First-principles data

crystal & space group & case & theory & remark & result \\
\hline
HgPbO3 & R32 & - & SevenNet-l3i5 (machine-learned potential) & - & lowest Γ-point phonon frequency excluding acoustic modes (imaginary reported as negative) 34.25 cm-1 \\
ordered Zr$_{0.5}$Hf$_{0.5}$O$_{2}$ & P-4m2 & at 9 GPa & PET-OMAD-S (machine-learned potential) & - & volume per atom 10 Å³/atom \\
Al$_{4}$HfZrC$_{5}$ & R3m & (11-20)-plane biaxial strain: -1% & SevenNet-l3i5 (machine-learned potential) & - & volume per atom 12 Å³/atom \\
MnSnNBi & P3m1 & - & MACE-MPA-0 (machine-learned potential) & not the ground state; doubtful: it relaxed to a cell whose proportions differ from the given one's by over 8% & formation energy per atom 0.3 eV atom⁻¹ \\